{"formula": "rhombohedral NiF3", "sg": "R-3, #148", "xc": "HISS", "remark": "doubtful: the result may owe much to the strain of another method's geometry", "theoretical electronic band gap [eV]": 1.32}
{"formula": "Pd2Au", "sg": "C2/c", "xc": "PBEsol", "theoretical electronic band gap [eV]": 0.00}
{"formula": "(0001) rhombohedral Mo5Ta2 surface", "sg": "R-3m, #166", "case": "6.4 Å thick film", "xc": "r2SCAN+SOC", "theoretical electronic band gap [eV]": 0.00}
{"formula": "tetragonal Ni5Pt2", "sg": "I4/mmm, #139", "xc": "r2SCAN", "theoretical electronic band gap [eV]": 0.00}
{"formula": "(100) monoclinic Zn6Ag5Au surface", "sg": "C2/m, #12", "case": "20.3 Å thick film", "xc": "HSE06", "theoretical electronic band gap [eV]": 0.00}
{"formula": "hexagonal RuMoNbC", "sg": "P-6m2, #187", "xc": "HSE06", "theoretical electronic band gap [eV]": 0.00}
{"formula": "monoclinic AsTe2", "sg": "C2/m, #12", "xc": "vdW-DF-cx", "theoretical electronic band gap [eV]": 0.23}
{"formula": "monoclinic Pd2Ir3CoY8", "sg": "Pm, #6", "xc": "HSE06", "theoretical electronic band gap [eV]": 0.00}
{"formula": "(101) tetragonal Au4Mg5Ge surface", "sg": "P4/mmm, #123", "case": "9.5 Å thick film", "xc": "HISS", "theoretical electronic band gap [eV]": 0.00}
{"formula": "(11-20) rhombohedral AcNaPo2 surface", "sg": "R-3m, #166", "case": "12.0 Å thick film", "xc": "PBEsol", "theoretical electronic band gap [eV]": 0.99}
{"formula": "InRuSc", "case": "(10-10)-cut slab, ~11 Å thick, indexed on the ordered crystal's axes", "xc": "HSE03", "theoretical electronic band gap [eV]": 0.00}
{"formula": "(100) tetragonal PtWNb6 surface", "sg": "I4/mmm, #139", "case": "11.4 Å thick film", "xc": "SOGGA", "theoretical electronic band gap [eV]": 0.00}
{"formula": "(010) monoclinic FeMnS3 surface", "sg": "P2_1/m, #11", "case": "6.5 Å thick film", "xc": "HSEsol", "theoretical electronic band gap [eV]": 0.00}
{"formula": "(100) stannite HgCu2SiTe4 surface", "sg": "I-42m, #121", "case": "9.1 Å thick film", "xc": "HSE06", "theoretical electronic band gap [eV]": 0.46}
{"formula": "(110) tetragonal Zn5TiHf4 surface", "sg": "P4/mmm, #123", "case": "9.1 Å thick film", "xc": "HISS+SOC", "theoretical electronic band gap [eV]": 0.00}
{"formula": "HfTa2NbC4", "sg": "R3m", "xc": "v2-sregTM", "theoretical electronic band gap [eV]": 0.00}